crystal & functional & remark & result \\
\hline
gas-phase reaction Al(C2H5)2(CH3O) → AlH(C2H5)2 + HCHO & ωB97M-V//PBE0-D3(BJ) & not checked against measurements & ΔH_298K of reaction 225.0 kJ mol⁻¹ \\
gas-phase reaction GaBr3 + H2O → GaBr2(OH) + HBr & r2SCAN-D4//PBE0-D3(BJ) & not checked against measurements & ΔH_298K for the reaction 59.3 kJ mol⁻¹ \\
gas-phase reaction AlEtCl2 → AlHCl2 + C2H4 & CCSD(T)//PBE0-D3(BJ) & not checked against measurements & ΔH_298K for the reaction 123.7 kJ mol⁻¹ \\
gas-phase reaction InF3 + H2S → InF2(SH) + HF & r2SCAN-D4//PBE0-D3(BJ) & not checked against measurements & ΔH_298K for the reaction -45.4 kJ mol⁻¹ \\
gas-phase reaction SiH4 + NH3 → SiH3(NH2) + H2 & r2SCAN-D4//PBE0-D3(BJ) & - & ΔH_298K for the reaction -31.5 kJ mol⁻¹ \\
gas-phase reaction CH3C(CH3)NCCH → CH3C(CH2)NCCH + H & ωB97M(2)//PBE0-D3(BJ) & - & ΔH_298K of reaction 368.3 kJ mol⁻¹ \\
gas-phase reaction SiH2I2 + H2O → SiH2I(OH) + HI & ωB97M(2)//PBE0-D3(BJ) & - & ΔH_298K for the reaction -17.7 kJ mol⁻¹ \\
ligand redistribution AlH(CH$_3$)$_2$(g) + SiH$_2$I$_2$(g) → Al(CH$_3$)$_2$I(g) + SiH$_3$I(g) & PBE0-D3(BJ)//ωB97X-D3(BJ) & not checked against measurements & 298 K reaction enthalpy -82.9 kJ mol⁻¹ \\
gas-phase reaction Nb(NEt2)5 + H2O → Nb(NEt2)4(OH) + HNEt2 & r2SCAN-D4//PBE0-D3(BJ) & not checked against measurements & ΔH_298K for the reaction -68.9 kJ mol⁻¹ \\
gas-phase reaction RhCl(PF3)2 → Rh(PF3)2 + Cl & RPBE//PBE0-D3(BJ) & not checked against measurements & ΔH_298K of reaction 331.2 kJ mol⁻¹ \\
gas-phase reaction CH3NCCH2 → CH2CN + CH3 & ωB97M(2)//PBE0-D3(BJ) & - & ΔH_298K of reaction 223.9 kJ mol⁻¹ \\
gas-phase reaction CH2CHCHCH2 → CH2CHCHCH + H & r2SCAN+rVV10//PBE0-D3(BJ) & not checked against measurements & ΔH_298K of reaction 446.2 kJ mol⁻¹ \\
gas-phase reaction CH3CH(CH3)NCH2 → CH3CHNCH2 + CH3 & CCSD(T)//PBE0-D3(BJ) & not checked against measurements & ΔH_298K of reaction 316.9 kJ mol⁻¹ \\
the gas-phase reaction SiHBr3 → SiHBr2 + Br & r2SCAN-D4//PBE0-D3(BJ) & not checked against measurements & ΔH_298K of reaction 365.9 kJ mol⁻¹ \\
gas-phase reaction Si(NEt2)(OMe)3 → Si(NHEt)(OMe)3 + C2H4 & ωB97M-V//PBE0-D3(BJ) & not checked against measurements & ΔH_298K for the reaction 74.1 kJ mol⁻¹; Gibbs free energy change of the reaction at 298 K and 1 bar 23 kJ mol⁻¹; Gibbs free energy change of the reaction at 500 K and 1 bar -13 kJ mol⁻¹; Gibbs free energy change of the reaction at 700 K and 1 bar -47 kJ mol⁻¹ \\
the gas-phase reaction In(NiPr2)3 → In(NHiPr)(NiPr2)2 + propene & ωB97M-V//PBE0-D3(BJ) & not checked against measurements & ΔH_298K for the reaction 59.4 kJ mol⁻¹; Gibbs free energy change of the reaction at 298 K and 1 bar 0.0 kJ mol⁻¹; Gibbs free energy change of the reaction at 500 K and 1 bar -41 kJ mol⁻¹; Gibbs free energy change of the reaction at 700 K and 1 bar -81 kJ mol⁻¹ \\